According to rev-vdW-DF2, the dissociation of adsorbed H$_2$O into adsorbed OH and H on the Ir(211) surface precovered with 1.6 MeCp ligands per nm² (in-plane cell area 1.82 nm²) has a breaking O-H bond distance at the TS of 1.38 Å, a magnitude of the TS imaginary frequency with the slab atoms held fixed of 1082 cm-1, a total net Bader charge of the adsorbed species in the TS geometry of -0.20 e and a zero-point energy correction to the forward activation energy of -0.18 eV.